First-principles data

DFT-r2SCAN gives Er1 Pt2 Sn1 (space group P63/mmc) a formation energy of -1.1 eV per atom. r2SCAN+U gives CaPuO2Br (space group P21/m) a volume of 22 Å³ per atom.